When the (010) surface plane of AgCu9 (space group C2/m) (3.6 Å thick layer) is calculated with DFT-HSE06, the work function is 4.53 eV.
When Mg_Nb in 1T-niobium(IV) sulfide (11.1% Mg doping) is calculated with HSE03, the density of states within about 0.4 eV of the Fermi level is 0.370 states/eV per atom.